First-principles data

## Ni₁.₂₅Mg₀.₇₅V₂O₇ (space group P2₁/c, #14), random solid solution
r²SCAN+U results
Ω (regular solution model): 0.001 eV per shared site
net spin magnetic moment per atom: 0.00 Bohr magnetons per atom